DFT results

hybrid DFT (HSE06) gives hexagonal Al3Pd2Sr (P6/mmm) (in the unit cell of SrCu2Al3) an electronic density of states near the Fermi level (within about 0.2 eV) of 0.487 states/eV per atom.

DFT (LDA) predicts that AlB2-type ZrB2 (P6/mmm) (+0.5% biaxial strain in the (10-10) plane) has an electronic density of states near the Fermi level (within about 0.2 eV) of 0.101 states/eV per atom, an energy difference ΔE with respect to the unstrained lattice of 1.002 meV atom⁻¹ and an average in-plane normal stress (+ tensile, − compressive) of 3.210 GPa.

hybrid DFT (HSE06) gives hexagonal WNbS2Te2 (P-6m2) an electronic density of states near the Fermi level (within about 0.2 eV) of 0.612 states/eV per atom.

HISS predicts that cubic Ru2TaZr (Fm-3m) has an electronic density of states near the Fermi level (within about 0.2 eV) of 0.422 states/eV per atom, a mean magnitude of the group velocity on the Fermi surface of 5.099 10⁵ m/s, a polycrystalline shear modulus in the Voigt-Reuss-Hill approximation of 110.1 GPa, a Young's modulus E in the Hill approximation of 288.1 GPa, a single-crystal elastic constant C11 of 412.7 GPa and a single-crystal elastic constant C12 of 169.0 GPa.

LAK predicts that tetragonal Ga5FeHf (P4/mmm) (under uniaxial strain of -3.6% in the [100] direction) has an electronic density of states near the Fermi level (within about 0.2 eV) of 0.296 states/eV per atom.

hybrid DFT (HSE06) predicts that PbGe (Imm2) (on the lattice of SnGe) has an electronic density of states near the Fermi level (within about 0.2 eV) of 0.070 states/eV per atom.

DFT-PBEsol predicts that Ga4BAs3Sb2 (R3m) (on the lattice of Al4BAs3Sb2) has an electronic density of states near the Fermi level (within about 0.2 eV) of 0.067 states/eV per atom.

DFT (LDA) predicts that InGaSb2 (Pmm2) has an electronic density of states near the Fermi level (within about 0.2 eV) of 0.377 states/eV per atom.

hybrid DFT (HSE06) gives hexagonal Cu2Pt3Ba (P6/mmm) an electronic density of states near the Fermi level (within about 0.2 eV) of 0.215 states/eV per atom.

r²SCAN+SOC gives trigonal Zr2ScN3 (P-3m1) an electronic density of states near the Fermi level (within about 0.2 eV) of 0.259 states/eV per atom.

DFT-PBEsol predicts that monoclinic InAlCd4Sr2Si2 (C2) has an electronic density of states near the Fermi level (within about 0.2 eV) of 0.229 states/eV per atom, a polycrystalline shear modulus in the Voigt-Reuss-Hill approximation of 34.00 GPa, a Young's modulus E in the Hill approximation of 84.64 GPa, an isotropic Poisson ratio (VRH) of 0.245, an isotropic aggregate V_P of 4.125 km s⁻¹ and a polycrystalline transverse sound velocity of 2.399 km s⁻¹.

rMS-RPBEl gives hexagonal Zn4HfAg (P6/mmm) (in the unit cell of MgHfZn4) an electronic density of states near the Fermi level (within about 0.2 eV) of 0.387 states/eV per atom.

rev-vdW-DF2 predicts that WC-type ruthenium monoboride (+1.2% (11-20) biaxial strain) has an electronic density of states near the Fermi level (within about 0.2 eV) of 0.283 states/eV per atom, a mean magnitude of the group velocity on the Fermi surface of 6.460 10⁵ m/s, an energy difference ΔE with respect to the unstrained lattice of 6.116 meV atom⁻¹ and an average in-plane normal stress (+ tensile, − compressive) of 7.904 GPa.

HISS predicts that tetragonal Al3Os2Ca (P4/mmm) has an electronic density of states near the Fermi level (within about 0.2 eV) of 0.337 states/eV per atom, a polycrystalline shear modulus in the Voigt-Reuss-Hill approximation of 88.12 GPa, a Young's modulus E in the Hill approximation of 213.3 GPa, a single-crystal elastic constant C11 of 287.3 GPa, a single-crystal elastic constant C12 of 79.62 GPa and a single-crystal elastic constant C13 of 74.65 GPa.

HISS+SOC gives hexagonal IrTaGe (P-6m2) (in the unit cell of HfIrGe) an electronic density of states near the Fermi level (within about 0.2 eV) of 0.153 states/eV per atom and a mean magnitude of the group velocity on the Fermi surface of 4.466 10⁵ m/s.

DFT (LDA) predicts that ZnZr3Ti2 (P4/mmm) (on the lattice of MgZr3Ti2) has an electronic density of states near the Fermi level (within about 0.2 eV) of 1.302 states/eV per atom.

DFT (r2SCAN) predicts that NbTiC (P4/nmm) has an electronic density of states near the Fermi level (within about 0.2 eV) of 0.603 states/eV per atom, a Drude ħω_p (rms average over x, y and z) of 4.538 eV, a basal-plane Drude plasma energy ħω_p of 5.419 eV, a ρ_0λ averaged over transport directions of 11.84 10⁻¹⁶ Ω m² and a resistivity–mean free path product in the basal plane of 8.357 10⁻¹⁶ Ω m².

DFT (LDA) gives Zr2PdCu3In2 (P-4m2) an electronic density of states near the Fermi level (within about 0.2 eV) of 0.255 states/eV per atom.

WC gives Sn3Pb2Si3 (P3m1) (on the lattice of Sn3Ge2Si3) an electronic density of states near the Fermi level (within about 0.2 eV) of 0.133 states/eV per atom.

optPBE-vdW gives hexagonal tungsten monocarbide (P-6m2) (under uniaxial strain of +1.6% in the [0001] direction) an electronic density of states near the Fermi level (within about 0.2 eV) of 0.138 states/eV per atom, an energy difference ΔE with respect to the unstrained lattice of 6.997 meV atom⁻¹ and a σ (uniaxial, tension positive) of 13.14 GPa.

DFT (r2SCAN) gives fluorite-type Sn2Pt (+2.4% (110) biaxial strain) an electronic density of states near the Fermi level (within about 0.2 eV) of 0.337 states/eV per atom, a mean magnitude of the group velocity on the Fermi surface of 8.863 10⁵ m/s, an energy difference ΔE with respect to the unstrained lattice of 11.00 meV atom⁻¹ and an average in-plane normal stress (+ tensile, − compressive) of 3.211 GPa.

DFT-PBEsol predicts that Ni2Ag2Zn (I4/mmm) has an electronic density of states near the Fermi level (within about 0.2 eV) of 0.397 states/eV per atom, a polycrystalline shear modulus in the Voigt-Reuss-Hill approximation of 51.05 GPa, a Young's modulus E in the Hill approximation of 137.8 GPa, a single-crystal elastic constant C11 of 215.9 GPa, a single-crystal elastic constant C12 of 102.4 GPa and a single-crystal elastic constant C13 of 141.1 GPa.

WC gives orthorhombic SnAlAgSc (Pmmm) an electronic density of states near the Fermi level (within about 0.2 eV) of 0.342 states/eV per atom and a mean magnitude of the group velocity on the Fermi surface of 7.325 10⁵ m/s.

MS1 predicts that cubic IrNbTaTi (F-43m) (-1.5% (001) biaxial strain) has an electronic density of states near the Fermi level (within about 0.2 eV) of 0.715 states/eV per atom, a mean magnitude of the group velocity on the Fermi surface of 3.736 10⁵ m/s, an energy difference ΔE with respect to the unstrained lattice of 8.887 meV atom⁻¹ and an average in-plane normal stress (+ tensile, − compressive) of -5.836 GPa.